Simulation summary

[r2SCAN+rVV10] hydroxylated m-HfO2(-111) with 2.3 terminal and 2.3 bridging OH groups per nm², band of the bend of OH bonded to two Hf (mixed with the torsion of OH bonded to Hf; the 4th highest in wavenumber of 5 such; one mode per cell) at the reacting site after the step O-H* + HfI4 → O-HfI3* + HI, computational cell 1.3 nm² in area (remark: not checked against measurements; the product may have lower forms): out-of-plane IR intensity per cell = 0.4 km/mol
[r2SCAN on HSE06 geometries] IGZO (P2/m), Zn–Zn defect pair (ZnGa–ZnGa), Ga and Zn ordered in rows, charge 0, spin 1, about C2h symmetry, nucleus: In with 6 O at 2.15 to 2.21 Å, 4.62 Å from the atom with the most spin, mean of 4 alike (remark: the isotropic part lacks core polarization): A_iso(¹¹⁵In) = -11.3 MHz, anisotropic ¹¹⁵In hyperfine interaction constant b (A∥ = a + 2b) = 0.18 MHz
[harmonic transition-state theory on rev-vdW-DF2] the reaction MoOBr3* → MoOBr2* + Br* on Si-terminated hexagonal MoSi2(10-11) (remark: this method missed its lab check on barriers; the surface itself rearranges; no saddle, as the path falls straight to the products): log10 of the forward rate coefficient in s⁻¹ at 200 °C = 13.0, log10 of the forward rate coefficient in s⁻¹ at 300 °C = 13.0, log10 of the forward rate coefficient in s⁻¹ at 400 °C = 12.9, 300 °C reverse rate constant per site at unit coverages, log10(k/s⁻¹) = 5.6
[HSE06] β-gallium oxide, interstitial H (H_i), charge state +1: minimum principal value of the onsite force-constant tensor Φ_ii of the hydrogen atom = 6.9 eV/Å², middle eigenvalue of the on-site force-constant matrix of H = 7.4 eV/Å², largest eigenvalue of the on-site force-constant matrix of H = 13.7 eV/Å²
[transition-state theory on optB88-vdW//r2SCAN+rVV10] methylated a-SiO2 (SiOCH model) with 2.8 Si-CH3 and 1.4 OH per nm², reaction OH* + imidazole → N2C3H3* + H2O, 1.45 nm² supercell, gas pressure 10 Pa (remark: not checked against measurements; one patch of a glass that a learned potential made; the slab may have a lower form): k_B T² d ln k_des/dT for the gaseous product at 250 °C = 0.43 eV, log10 k_des (k_des in s⁻¹) for the gaseous product at 250 °C = 10.9
[r2SCAN+rVV10 with HSE06 band edges + a hydrogenic model with r2SCAN's band mass] ordered In0.75Al0.25As (P-43m), interstitial Na (Na_i), atomically ordered alloy, growth limit most favourable to defect formation, sodium chemical potential of -0.7 eV measured from the element (remark: a lower state may be missing; not checked against measurements): formation energy (charge 0, Fermi level at VBM) = 0.87 eV
[r2SCAN] wurtzite AlN with Zn on 16.7% of the cation sites and Si on 16.7% of the cation sites, (0001) film at +3% biaxial strain, one quasi-random Al32Zn8Si8N48 cell, single domain (remark: not checked against measurements): e33 piezoelectric coefficient = 1.70 C/m2, e31 piezoelectric coefficient = -0.27 C/m2, e15 piezoelectric coefficient = -0.09 C/m2, thin-film piezoelectric stress constant e31,f (clamped) = -0.81 C/m2
[r2SCAN] niobium (Im-3m), freestanding 0.67 nm (111) film, thickness of 7 atomic planes (remark: magnetic here, unlike the bulk, perhaps spuriously): geometry-optimised interlayer separation (layers 1 and 2 from the top) = 0.689 angstrom, geometry-optimised interlayer separation (layers 2 and 3 from the top) = 0.847 angstrom, geometry-optimised interlayer separation (layers 3 and 4 from the top) = 1.011 angstrom
[ωB97M-V//PBE0-D3(BJ)] the gas-phase reaction SnBr4 + NH3 → SnBr3(NH2) + HBr (remark: not checked against measurements): ΔH_rxn at 298 K = 85.0 kJ mol⁻¹, Gibbs free energy of reaction at 298 K and 1 bar = 77 kJ mol⁻¹, Gibbs free energy of reaction at 500 K and 1 bar = 70 kJ mol⁻¹, Gibbs free energy of reaction at 700 K and 1 bar = 63 kJ mol⁻¹
[r2SCAN] wurtzite GaN doped with 8.33% Y on the cation sites, (0001) film, -2% biaxial strain, one Ga44Y4N48 SQS (remark: not checked against measurements): unit-cell parameter a = 3.174 angstrom, lattice parameter c = 5.289 angstrom
[RPBE//rev-vdW-DF2] SiF adsorbed on Ni/Si-terminated NiSi(111), slab area 1.16 × 10⁻¹⁴ cm² per cell (remark: not checked against measurements; the surface itself rearranges; at best metastable in rev-vdW-DF2): adlayer energy of formation normalized per adsorbate, 11.2 adsorbates per nm², reference gases HF, SiH4 and H2 = -0.80 eV
[r2SCAN ΔSCF on r2SCAN+rVV10 geometries] amorphous Si3N4 with 4.3 NH2 and 4.3 NH per nm², C atom (in C7H6O; bonded to H and 2 C; one of 5 alike) of reacted benzaldehyde (inserted into a surface Si-N bond), coverage 0.86 per nm² (remark: its lab check passed, but had no case like this; one small patch, and a learned potential made the glass; the surface is metastable, as it has a lower form; other products may be lower): BE(C 1s) relative to E_vac of the surface prior to adsorption (single-line experimental calibration) = 289.56 eV
[ωB97M-V/SMD//B3LYP-D4] Si–Si bond cleavage by water in the Si cluster model SiH2(SiH3)-SiH3 in the aqueous phase, neat H₂O, 3 added explicit H₂O, direct route other than the lowest-lying one located, no intermediate adduct (remark: this method missed its lab check): ΔG‡ at 25 °C (maximum rise in G from the reactants or any prior minimum) = 137.2 kJ mol⁻¹
[harmonic transition-state theory on RPBE//rev-vdW-DF2] the reaction Ta(NH2)(HF)F4* → Ta(NH2)F4* + HF* on N-terminated ε-TaN(10-11) (remark: the barrier may be far too high, as the path may not begin at the reactant's lowest pose; no saddle, as the path falls straight to the products; a reactant or product has no intact minimum): log10 of the forward rate coefficient in s⁻¹ at 200 °C = 5.6, log10 of the forward rate coefficient in s⁻¹ at 300 °C = 7.1, log10 of the forward rate coefficient in s⁻¹ at 400 °C = 8.1
[r2SCAN+rVV10] non-crystalline SiO2 with 1 mol of OH per 6 mol of Si (simulation cell Si36O75H6), reaction Si-OH + H2 → Si-H + H2O of one molecule with one Si-OH bond, at one 1.62 Å bond selected for a low transition-state energy, attacked Si coordinated by 4 O, leaving O by 1 H and 1 Si, Si–O–H angle 114° (remark: the glass is a bond-switching model): ΔZPE of the pre-reaction complex (vs. free molecule + bare glass) = 0.05 eV, zero-point vibrational energy correction to ΔE_rxn (from the separated molecule and glass, by-product taken out to the gas phase) = 0.15 eV
[r2SCAN+rVV10] coherently strained V on Ti(0001), 1 ML film (remark: the slab's magnetism may be an artefact): work function Φ = 3.59 eV, min. distance, first deposited layer to substrate titanium atoms = 2.61 angstrom, top-layer spin magnetic moment per atom (Hirshfeld, absolute value) = 2.48 μ_B, d-band center of the topmost atomic layer (E_F = 0) = 0.86 eV
[r2SCAN + one-dimensional multiphonon theory with HSE06 coupling] 4H-silicon carbide, interstitial Co (Co_i), spin state with total moment 1 μB for defect charge 0 and 0 μB for defect charge -1 (remark: one charge is never the lowest (negative U); from an extrapolated curve; other routes probably dominate; depends on where the coupling is taken; such values missed their lab check badly, and real capture can be far faster): hole trapping cross-section at 300 K, direct multiphonon mechanism, trap charge -1 before capture = 2.5e-20 cm²
[ωB97M-V//PBE0-D3(BJ)] gas-phase reaction Fe(thd)2 → Fe(thd) + thd, thd: 2,2,6,6-tetramethyl-3,5-heptanedionato (remark: not checked against measurements; a ground state's spin is unsure): enthalpy of bond dissociation at 298 K = 485.9 kJ mol⁻¹, Gibbs free energy of reaction at 298 K and 1 bar = 417 kJ mol⁻¹, Gibbs free energy of reaction at 500 K and 1 bar = 367 kJ mol⁻¹, Gibbs free energy of reaction at 700 K and 1 bar = 318 kJ mol⁻¹
[PBEsol on HSE06 geometries] silicon-I, substitutional Mo dopant (MoSi), charge -1, spin 1/2, about D2d symmetry, nucleus: Si with 4 Si at 2.35 to 2.36 Å, 7.71 Å from the atom with the most spin, mean of 4 alike: Voronoi atomic spin population ρ = 0.002 electrons
[RPBE] CrB-type ZrAl (Cmcm) (remark: not checked against measurements): areal ballistic conductance for transport normal to the (111) plane = 0.695 ×10¹⁵ S/m², average Sharvin conductance per unit area over all plane orientations = 0.570 ×10¹⁵ S/m²
[harmonic transition-state theory on optB88-vdW//rev-vdW-DF2] reaction Al(CH3)(Cp)* → Al(CH3)* + (Cp)* on Al/Co-terminated CoAl(110) (remark: the same calculation in rev-vdW-DF2 missed its lab check on barriers): log10 of the forward rate coefficient in s⁻¹ at 200 °C = 7.9, log10 of the forward rate coefficient in s⁻¹ at 300 °C = 8.9, log10 of the forward rate coefficient in s⁻¹ at 400 °C = 9.6, 300 °C reverse rate constant per site at unit coverages, log10(k/s⁻¹) = 8.7
[PBEsol ΔSCF on r2SCAN+rVV10 geometries] GaAs(110), with one OH on each top Ga and one H on each top As, C atom (in C6H18HfN3; bonded to 3 H and N; one of 6 alike) of the adsorbed product of the step O-H* + Hf(NMe2)4 → O-Hf(NMe2)3* + HNMe2, coverage 0.74 per nm² (remark: its lab check passed, but had no case like this; the surface is metastable, as it has a lower form; the product may have lower forms): BE(C 1s) relative to E_vac of the surface prior to adsorption (single-line experimental calibration) = 290.07 eV
[RPBE] a Ge dangling bond (backed by two Si and one Ge) near the interface of SiO2 on relaxed Si0.5Ge0.5(001), 0.9 Å into the Si0.5Ge0.5 from interface 1, total charge 0, reaction: Ge• + HF → Ge-F + H (remark: one path at one site in one model; the released atom ends up bonded, not free; not checked against measurements): E_IS − E(DB⁰) − E(HF, gas) = 0.17 eV, TS energy referenced to the separated reactants, neutral dangling bond and gas-phase HF = 1.32 eV, ΔE_rxn (separated reactants → separated products) = 1.30 eV
[a collision-limit estimate on r2SCAN-D4//PBE0-D3(BJ)] gas-phase reaction TaF4(NH2) → TaF4 + NH2 (remark: not checked against measurements): log10 k_∞ (s⁻¹), upper bound, 200 °C = -25.3, log10 k_∞ (s⁻¹), upper bound, 300 °C = -17.7, log10 k_∞ (s⁻¹), upper bound, 400 °C = -12.3